GGA-PBEsol gives Ga<sub>2</sub>Al<sub>2</sub>NSb<sub>3</sub> in P-4m2, No. 115 a lowest zone-center optical phonon frequency (negative if imaginary) of -25.58 cm^-1. GGA-PBEsol gives L10 NiZn a lowest zone-center optical phonon frequency (negative if imaginary) of 244.2 cm^-1. SevenNet-l3i5 (machine-learned potential) gives Ca<sub>2</sub>BiTaO<sub>6</sub> in I4/m, No. 87 a lowest zone-center optical phonon frequency (negative if imaginary) of -197.8 cm^-1. PET-OMat-S (machine-learned potential) predicts that a sheet of Bi2SeTe2 has a lowest zone-center optical phonon frequency (negative if imaginary) of 34.24 cm^-1. r2SCAN meta-GGA gives RuSi<sub>2</sub> in Fm-3m, No. 225 a lowest zone-center optical phonon frequency (negative if imaginary) of 263.1 cm^-1. MACE-MPA-0+D3(BJ) (machine-learned potential) predicts that InGaPAs in Pmm2, No. 25 (biaxial ε<sub>∥</sub> = -0.75%, (001) plane) has a lowest zone-center optical phonon frequency (negative if imaginary) of 66.81 cm^-1. MACE-MPA-0 (machine-learned potential) predicts that In3Ag5Se4 in Cm has a lowest zone-center optical phonon frequency (negative if imaginary) of -25.51 cm^-1. GGA-PBE gives ZrAlB<sub>4</sub> in Pmmm, No. 47 (+2% (001) biaxial strain, out-of-plane dimension fixed) a lowest zone-center optical phonon frequency (negative if imaginary) of 113.2 cm^-1.